Simulation summary

## Ru5 Ti1 W4 (P4/mmm), +0.8% isotropic strain within the (001) plane
r2SCAN meta-GGA results
electronic density of states near the Fermi level (within about 0.2 eV): 0.819 states/eV per atom
strain energy per atom: 2.373 meV/atom
average of the two in-plane principal stresses (tension taken as positive): 3.468 GPa

## Al2 Sn1 (Immm), at 1 gigapascals
GGA-PBE results
electronic density of states near the Fermi level (within about 0.2 eV): 0.445 states/eV per atom
Fermi velocity averaged over the Fermi surface: 14.05 10⁵ m/s

## TiTaNbN3 (P3m1)
BLYP results
electronic density of states near the Fermi level (within about 0.2 eV): 0.437 states/eV per atom

## Ge3 Mo1 Si3 W2 (Cm)
GGA-PBEsol results
electronic density of states near the Fermi level (within about 0.2 eV): 0.150 states/eV per atom